According to HSE06, a Si vacancy with added 2 H near the interface of SiO2 on the polar faces of 4H-SiC (d = 3.2 Å into 4H-SiC, interface 1: SiO<sub>2</sub>/Si-face 4H-SiC(0001)) (remark: one site in one model; shallow levels aren't counted; a broken-symmetry spin state) has a stable charge with the Fermi level at the VBM of 4H-SiC of 0.00 e and a stable charge with the Fermi level at the CBM of 4H-SiC of -2 e.

At the HISS level, an interface-adjacent O vacancy in the Al<sub>2</sub>O<sub>3</sub>/4H-SiC(0001) heterostructure (2.9 Å deep in a-Al<sub>2</sub>O<sub>3</sub> on Si-face 4H-SiC (0001), interface 1, 3 Al neighbours) (remark: one site in one model; shallow levels aren't counted; includes a wider rearrangement of the stack; a lower structure may be missing) shows a stable charge with the Fermi level at the VBM of 4H-SiC of 2 e and a stable charge with the Fermi level at the CBM of 4H-SiC of 0.00 e.